crystal; space group; case; functional; remark; result
tetragonal CaFePN; P4/nmm, #129; (100) face, 5.4-Å-thick slab; r2SCAN meta-GGA; -; "D(E) averaged from about 0.2 eV below to about 0.2 eV above EF 0.156 states/eV per atom; spin polarization ratio near the Fermi energy 32.13 %; maximum site-projected spin moment 1.959 μB"
tetragonal ordered Ta0.8Nb0.2C; I4/m, #87; (001) face, 4.4-Å-thick slab; r2SCAN+SOC; doubtful; D(E) averaged from about 0.2 eV below to about 0.2 eV above EF 0.321 states/eV per atom
V2Se3; C2/m; sheet, 2 layers; SOGGA; doubtful: the average over energy may be far from the value at the Fermi level itself, and can even change the other way; D(E) averaged from about 0.2 eV below to about 0.2 eV above EF 0.434 states/eV per atom
orthorhombic TaMoSe4; Pmma, #51; two-dimensional structure, 1 monolayer; OFR2; -; D(E) averaged from about 0.2 eV below to about 0.2 eV above EF 0.570 states/eV per atom